a-SiO2 (normal density, bond-switching model), one Ne atom, lowest-energy site in one cell, centered 3.1 Å from the nearest atom of the pristine glass, shortest contact Ne–O 3.10 Å by r²SCAN+rVV10 (remark: not checked against measurements; the glass is a bond-switching model) => incorporation energy E_inc (free-gas reference, negative means bound) -0.17 eV, zero-point energy correction to the solution energy 0.01 eV
gas-phase dissociative electron attachment e⁻ + SeMe(iPr) → Se(iPr) + CH3⁻ by ωB97M-V//ωB97X-D3(BJ) (remark: not checked against measurements) => 0 K thermochemical limit for the reaction 2.57 eV
AlZr2 (space group I4/mcm), after r2SCAN structural relaxation by r²SCAN + Boltzmann transport with a constant mean free path (remark: this method missed its lab check; the bands' parts of the mean Hall coefficient nearly cancel, so unequal scattering could change even its sign) => apparent carrier concentration from the magnitude of the mean Hall coefficient at 295 K 4.33 ×10²² cm⁻³, Hall mobility per nm of mean free path at 295 K 1.12 cm² V⁻¹ s⁻¹
reaction [Cu(H2O)4]⁺ + C3H3NS ⇌ [Cu(C3H3NS)(H2O)3]⁺ + H2O in aqueous solution, ligand, in any protonation state: thiazole by LC-ωPBE-D3(BJ)/SMD//B3LYP-D4 with no outer waters (remark: the same calculation in ωB97M-V/SMD missed its lab check; the method's mean absolute error on like measurements is 8.8 log units) => log10 K_assoc at T = 25 °C 4.4
monoclinic hafnia, oxygen divacancy (V_O–V_O), charge -1, spin 1/2, on the O site with 4 Hf at a mean 2.20 Å and the O site with 4 Hf at a mean 2.20 Å, about Ci symmetry, nucleus: Hf with 6 O at 2.05 to 2.26 Å, 3.42 Å from the atom with the most spin, mean of 2 alike by r²SCAN on HSE06 geometries => atomic spin population (Voronoi partitioning) 0.017 electrons
a-InGaZnO4 (cooling rate 270 K/ps), O atom (bonded to 2 In and 1 Zn; 3.73 Å from the defect) at interstitial H (charge +1; as a hydroxyl; nearest metals Zn at 2.4 Å, Zn at 2.6 Å, In at 2.7 Å, Ga at 3.0 Å and In at 3.0 Å) by HSE06 on r²SCAN geometries (remark: such values missed their lab check; a learned potential made the glass; includes a lasting rearrangement of the glass) => ¹⁷O quadrupolar coupling constant C_Q 3.85 MHz
anatase (titanium dioxide), substitutional Cu impurity at the Ti site (Cu_Ti), charge +2, spin 5/2, about Cs symmetry, nucleus: O with 2 Ti at 1.92 to 1.95 Å and 1 Cu at 1.98 Å, 1.98 Å from the atom with the most spin, mean of 2 alike by DFT-HSE06 (remark: a lower, rearranged state exists) => p-orbital spin population in the atom's PAW sphere 0.150 electrons
sapphire (aluminum oxide), substitutional Cu impurity at the Al site (Cu_Al), -1 charge state, S = 1/2, symmetry close to C1 by r²SCAN on HSE06 geometries => combined contribution of all aluminum atoms to the net spin magnetisation 0.00 electrons, combined contribution of all copper atoms to the net spin magnetisation 0.71 electrons, combined contribution of all oxygen atoms to the net spin magnetisation 0.29 electrons
the gas-phase reaction Al(iPr-amd)I2 → Al(CH3)I2 + CH3CH(CH3)NC(CH3)NCHCH3, iPr-amd: N,N'-diisopropylacetamidinate by RPBE//PBE0-D3(BJ) (remark: not checked against measurements) => reaction enthalpy Δ_rH at T = 298 K 199.1 kJ/mol
epsilon-cobalt monosilicide, substitutional S impurity at the Co site (S_Co) by DFT-r2SCAN (remark: not checked against measurements) => lowest eigenvalue of the elastic dipole tensor (positive for lattice expansion) 11.9 eV, intermediate principal elastic dipole component (sign convention: positive = expansive) 15.2 eV, highest principal component of the elastic dipole tensor, P_max (positive for expansion of the host) 17.7 eV
B2 ruthenium monosilicide by DFT-r2SCAN (remark: not checked against measurements) => Sharvin conductance per unit area through the (001) plane 0.427 ×10¹⁵ S/m², Sharvin conductance per unit area through the (110) plane 0.424 ×10¹⁵ S/m², Sharvin conductance per unit area through the (111) plane 0.429 ×10¹⁵ S/m², ballistic conductance per area, mean over all planes 0.426 ×10¹⁵ S/m²
adsorbate-free GaN(11-20), reaction AlCl3(g) → AlCl2* + Cl* (dissociative adsorption; AlCl2 goes to the N atom and Cl to the Ga atom) at two bonded surface atoms (bare Ga and bare N), 1.14 nm² supercell by transition-state theory on rev-vdW-DF2//r²SCAN+rVV10 (remark: r2SCAN+rVV10 missed its lab check on barriers) => base-10 log of the elementary-step rate constant, in s⁻¹, from the adsorbed initial state at 700 °C 5.1, base-10 log of the elementary-step rate constant, in s⁻¹, from the adsorbed initial state at 900 °C 6.5, base-10 log of the elementary-step rate constant, in s⁻¹, from the adsorbed initial state at 1100 °C 7.5
Ga2O3 with an amorphous structure, Ga atom (bonded to 5 O; 3.80 Å from the defect) at an O vacancy holding one H (charge -1; as H on metal; the missing O was bonded to 3 Ga; nearest metals Ga at 1.5 Å, Ga at 1.7 Å, Ga at 2.2 Å, Ga at 2.9 Å and Ga at 3.4 Å) by DFT-r2SCAN (remark: such values missed their lab check; a learned potential made the glass; metals trap two of the electrons, and in HSE06 such forms are almost never as stable as charge +1; includes a lasting rearrangement of the glass) => NQCC C_Q for Ga-71 17.0 MHz, electric field gradient asymmetry parameter 0.57
reaction Ti(CH3CH(CH3)O)(NH)* → Ti(CH3CH(CH3)O)N* + H* on N/Ti-terminated TiN(100) by RPBE//rev-vdW-DF2 (remark: this method puts whole depositions too far uphill) => ΔE_r (each adsorbed species calculated separately) 0.95 eV
clean Cu(111) surface, Br atom (bonded to Zr, and to Cu of the surface; one of 2 alike) of intact adsorbed ZrBr4, θ = 1.14 nm⁻² by RPBE ΔSCF on r²SCAN+rVV10 geometries (remark: not checked against measurements) => Br 3d5/2 core-electron binding energy shift (ΔCEBE) relative to Br bound to Zr in an isolated ZrBr4 molecule once the adsorbate-free substrate's work function is added -2.38 eV
about 10 Å of melt-quenched W2N sandwiched between fcc Ir(111) contacts, lowest-energy of 3 small samples, listed bottom to top, close-packed rows parallel, both leads aligned by LAK + Landauer transport (remark: the same calculation in r2SCAN missed its lab check on sharp joins of pure metals; a learned potential made the glass) => area-specific resistance 3.62 fΩ m², mean electron reflectance 87.1 %, conductance per area from the Landauer formula 0.2405 ×10¹⁵ S/m²
one adsorbed Fe atom on an Ni(111) substrate by transition-state theory on r²SCAN+rVV10 with RPBE's prefactor (remark: this method missed its lab check on barriers) => rate constant k_hop(25 °C) per path, easiest direction 4.6e+10 s⁻¹, rate constant k_hop(100 °C) per path, easiest direction 1e+11 s⁻¹
amorphous In-Ga-O with In:Ga = 1:2, O atom (bonded to 1 In and 3 Ga at 1.86 to 2.28 Å), quenched, defect-free, sample ID 1 by HSE06 on r²SCAN geometries (remark: such values missed their lab check; a learned potential made the glass) => ¹⁷O quadrupolar coupling constant C_Q -3.92 MHz
[LaF4(H2O)3]⁻(aq), distorted pentagonal bipyramidal, singlet by ωB97M-V/SMD//B3LYP-D4 with no outer waters => La charge in Knizia's intrinsic atomic orbital scheme 1.72 e, average intrinsic atomic orbital (IAO) charge per F ligand -0.71 e, mean IAO charge of the aqua ligands 0.04 e, IAO partial charge of the most positively charged hydrogen atom 0.416 e
zinc blende AlN with Sc on 50% of the cation sites, stress-free, one quasi-random Al24Sc24N48 cell by DFT-PBEsol (remark: not checked against measurements) => relative energy with respect to the wurtzite phase 41.2 meV per formula unit
the Σ3 (552)/(112)[1-10] asymmetric tilt grain boundary in fcc Al by LAK + Landauer transport (remark: the same calculation in r2SCAN missed its lab check) => area-specific resistance 0.221 fΩ m², average electron reflection coefficient, incident from the (552) grain 22.1 %, average electron reflection coefficient, incident from the (112) grain 24.2 %, conductance per area from the Landauer formula 1.052 ×10¹⁵ S/m²
CH3CH(CH2)CH3 ligand detachment from Sc(CH3CH(CH2)CH3)Cl2* to give ScCl2* and CH3CH(CH2)CH3* on the Al/Sc termination of Al3Sc(111) by RPBE//rev-vdW-DF2 (remark: this method puts whole depositions too far uphill) => ΔE_r (each adsorbed species calculated separately) 0.17 eV
CH3CCHCCH3 adsorbed on Al-terminated θ-CuAl2(001) by RPBE//rev-vdW-DF2 (remark: the same calculation in rev-vdW-DF2 missed its lab check) => formation energy referenced to gas-phase CH4 and H2 5.62 eV
oxygen vacancy near the a-SiO2/a-InGaZnO4 interface (model 2), 2.3 Å into the amorphous InGaZnO4 from interface 1, total charge +1, reaction: H in the O vacancy → the vacancy + H on a nearby anion by DFT-r2SCAN (remark: one path at one site in one model; may include a change elsewhere in the stack; the products have a lower arrangement; the end differs between HSE06 and r2SCAN; not checked against measurements) => reverse activation energy 1.52 eV, reaction energy -0.13 eV